DFT results

SrNi2As2 [No. 139] by r²SCAN -> formation energy -0.73 eV/atom
Sb2S3 [P21/c] by AMSET (on r2SCAN's bands) -> mobility of electrons in the photodiode 20.6 cm²/(V s), mobility of holes in the photodiode 18.5 cm²/(V s)
HgBeSe2 [No. 122], temperature: 600, bands: hse06, carriers: holes, doping: 19 by AMSET without the carriers' screening of phonons (r2SCAN's bands fitted to HSE06's, without spin-orbit coupling) -> mobility of holes at 600 K by AMSET 7 cm²/(V s), mobility of holes at 600 K by AMSET along the second-best axis 7 cm²/(V s), share of polar phonons in the pure crystal's scattering of holes at 600 K 97 %, rate at which polar phonons scatter holes in the pure crystal at 600 K 291.6 per ps, mobility with 10¹⁹ holes per cm³ at 600 K by AMSET 7 cm²/(V s), conductivity with 10¹⁹ holes per cm³ at 600 K by AMSET 11 S/cm
Cu2MgSiS4 [Pmn21] by a fit to the RPA's screening (on r2SCAN's bands) -> inverse range of the screening 1.28 Å⁻¹
CaV2(AsO4)2F2 [No. 5], temperature: 300 by Boltzmann equation in PET-OMat, on a structure that the potential relaxed and DFT didn't -> mean width of the phonons, as a share of their frequency, at 300 K by the Boltzmann equation in a learned potential 3.04 %, share of the lattice thermal conductivity that is tunnelling between modes at 300 K by the Boltzmann equation in a learned potential 20.20 %, share of the heat-carrying phonons' scattering that is by four-phonon collisions at 300 K by the Boltzmann equation in a learned potential 12.9 %, free path beyond which half of the heat is carried at 300 K by the Boltzmann equation in a learned potential 9.0 nm
VSbO5 [C2/c], temperature: 300 by Boltzmann equation in the hybrid HSE06 -> mean lattice thermal conductivity at 300 K by the Boltzmann equation in HSE06 4.26 W/(m K), lattice thermal conductivity in its worst direction at 300 K by the Boltzmann equation in HSE06 3.26 W/(m K), ratio of the best direction's lattice thermal conductivity to the worst's at 300 K by the Boltzmann equation in HSE06 1.65, mean width of the phonons, as a share of their frequency, at 300 K by the Boltzmann equation in HSE06 2.56 %, share of the lattice thermal conductivity that is tunnelling between modes at 300 K by the Boltzmann equation in HSE06 9.30 %
CoPtF6 [No. 148] by r²SCAN -> bulk modulus 44 GPa
Sc2Rh3Ge5 [No. 15] by r²SCAN -> volume 16.9 Å³/atom
indium monotelluride-I by r2SCAN+rVV10, for the best-conducting or the mean polarisation -> photon energy at which transitions between bands give an ε2 of 1 for the best-conducting or the mean polarisation 1.10 eV
SrLaMgSbO6 [Pc], (10-1) surface by r²SCAN -> surface energy 1.49 J/m2
TiCo4Ga3 [No. 139], (100) slab by r²SCAN -> surface energy 1.83 J/m2
Cu2ZnSiTe2S2 [No. 5] by Boltzmann equation in r2SCAN -> share of the lattice thermal conductivity that is tunnelling between modes at 300 K by the Boltzmann equation in r2SCAN 1.34 %, ratio of the best direction's lattice thermal conductivity to the worst's at 300 K by the Boltzmann equation in r2SCAN 1.06, lattice thermal conductivity in its worst direction at 300 K by the Boltzmann equation in r2SCAN 5.74 W/(m K), mean width of the phonons, as a share of their frequency, at 300 K by the Boltzmann equation in r2SCAN 2.43 %, mean lattice thermal conductivity at 300 K by the Boltzmann equation in r2SCAN 5.89 W/(m K)
MgMn(CO3)2 [No. 148] by r2SCAN+U -> volume 9.8 Å³/atom
Mn7F16 [No. 12] by r2SCAN+U -> volume 13.3 Å³/atom
YTaN2 [No. 62], (102) slab by r²SCAN -> surface energy 2.14 J/m2
Sc3GaC [No. 221] by r²SCAN -> shear modulus 93.6 GPa, Young's modulus 218 GPa
NaNi4H7 [I4/mmm] by r²SCAN -> volume 7.2 Å³/atom
Rh2SnSb [No. 26] by r2SCAN+rVV10 -> width of the hyperbolic range of photon energy 0.02 eV, chroma C* 5, lightness L* 77.1, redness a* 1, yellowness b* 5, least plasma energy over polarisations 2.61 eV
Nb8Re [No. 139] by derived from Eliashberg theory (on r2SCAN's linear response, with PBEsol's spin-orbit correction) -> thermodynamic critical field at 0 K 200 mT
Sr4Nb3O10 [No. 139] by r²SCAN -> width of the clear window above the lowest plasmon 2.73 eV, width of the hyperbolic range of photon energy 0.18 eV, chroma C* 68, lightness L* 38, redness a* 63, yellowness b* 27
BaZn3Al2 [No. 63], (110) slab by r2SCAN+rVV10 -> work function 3.16 eV
SnGeO4 [No. 109] by r²SCAN -> volume 10.7 Å³/atom
Sc3Co2Si3 [Cmcm] by r²SCAN (remark: the magnetic order is undecided) -> net magnetic moment 0.00 μB/atom
Sr3YIr8 [P-4m2] by r2SCAN, for the best-conducting or the mean polarisation (remark: above a zero of ε1 at 0.52 eV that is too damped to count) -> energy of the lowest plasmon for the best-conducting or the mean polarisation 21.98 eV